DFT results

GaSc2N3 [P-3m1] by MACE-MPA-0 (machine-learned potential) -> ΔHf -1.32 eV per atom
TaNbW4 [Cmmm], 1 + 1 superlattice by r2SCAN -> ΔHf -0.06 eV per atom
LaSiGe [No. 119], (1+1) SL by PBE -> ΔHf -0.67 eV per atom
Fe3Ni [No. 123] by rSCAN (remark: doubtful: it includes the strain energy of another functional's geometry) -> ΔHf -0.02 eV per atom
TiVSiGe [Pmmn], 1 + 1 superlattice by PET-OMat-S (machine-learned potential) -> ΔHf -0.35 eV per atom
Hf3Zr3O2 [P321], 1 + 1 superlattice by PBE (remark: doubtful: it includes the strain energy of another functional's geometry) -> ΔHf -1.38 eV per atom
Re3Ir [No. 139] by PBE (remark: doubtful: it includes the strain energy of another functional's geometry) -> ΔHf -0.08 eV per atom
WMoSe2S2 [P-6m2], 4 + 4 superlattice by PET-OMat-S+D3(BJ) (machine-learned potential) -> ΔHf -0.79 eV per atom
Li2Ag3Au3 [P-3m1], 2 + 2 superlattice by PET-MAD-S 1.6 (machine-learned potential) -> ΔHf -0.25 eV per atom
TiWV2O8 [P2], 1 + 1 superlattice by PBEsol -> ΔHf -2.51 eV per atom
HfZrSn2O8 [No. 21] by PBEsol -> ΔHf -2.62 eV per atom
Zn4S2TeSe [P-4m2], 1 + 1 superlattice by SevenNet-l3i5 (machine-learned potential) -> ΔHf -0.67 eV per atom
SnBiSbTe4, freestanding sheet by WC (remark: doubtful: it includes the strain energy of another functional's geometry) -> ΔHf -0.17 eV per atom
Cd2ZnSeSTe [No. 25], (1+1) SL by SevenNet-0 (machine-learned potential) -> ΔHf -0.58 eV per atom
Hf4CN [I-4m2] by MACE-MPA-0 (machine-learned potential) -> ΔHf -0.97 eV per atom
PdIrCo4Pt2 [No. 13], (2+2) SL by SevenNet-0 (machine-learned potential) -> ΔHf 0.01 eV per atom
Mg3Sb2As2P2 [Cmm2], 1 + 1 superlattice by PET-OMAD-S (machine-learned potential) -> ΔHf -0.10 eV per atom
Zr2Ta2C2PN [No. 123], (2+2) SL by PBEsol -> ΔHf -0.83 eV per atom
CsKAl2F8 [No. 115], (1+1) SL by PET-MAD-S 1.6 (machine-learned potential) -> ΔHf -3.53 eV per atom
In3GaTe2SeS [No. 156], (3+3) SL by MACE-MPA-0+D3(BJ) (machine-learned potential) -> ΔHf -0.38 eV per atom
Sn2Ge2SeSTe2 [No. 6], (1+1) SL by LDA (remark: doubtful: it includes the strain energy of another functional's geometry) -> ΔHf -0.19 eV per atom
Li2SrTa2O7 [I4/mmm] by MS2 (remark: doubtful: it includes the strain energy of another functional's geometry) -> ΔHf -2.80 eV per atom
PtPdTe2Se2 [No. 10], (1+1) SL by rVV10 (remark: doubtful: it includes the strain energy of another functional's geometry) -> ΔHf -0.25 eV per atom
GdGeSn [No. 119] by MACE-MPA-0 (machine-learned potential) -> ΔHf -0.43 eV per atom